First-principles data

compound, space group, case, method, result
La4ZnTe3, Pm-3m, -, r2SCAN+rVV10, net magnetization 0.0 Bohr magnetons per atom
monoclinic K3HfS3, #12, -, r2SCAN+rVV10, ρ_calc 3.13 g/cm^3; decomposition energy (negative if stable) 62 meV/atom; energy of cohesion 4.17 eV/atom
triclinic CaZrTi2O7, #2, -, r²SCAN, "phonon MFP at 50% of cumulative κ_L at room temperature from the Boltzmann transport equation with r2SCAN 13.9 nm; τ_4ph⁻¹/τ_tot⁻¹ for heat-carrying modes (r2SCAN-BTE, T = 300 K) 11.0 %; lattice thermal conductivity along the most conductive direction at room temperature (BTE, r2SCAN) 2.78 W/mK"
half-Heusler ErNiBi, F-43m, temperature: 300, Boltzmann equation in the hybrid HSE06, "average κ_L at room temperature (HSE06, BTE) 11.74 W/mK; lattice contribution to the thermal conductivity at room temperature, minimized over direction (Boltzmann equation, HSE06 hybrid functional) 11.74 W/mK; lattice thermal conductivity anisotropy ratio κ_max/κ_min at room temperature (BTE, HSE06) 1.00; mean ratio of phonon linewidth to phonon frequency at room temperature from the Boltzmann equation with HSE06 force constants 0.72 %; relative coherence contribution to the lattice thermal conductivity at room temperature (BTE, HSE06) 0.51 %"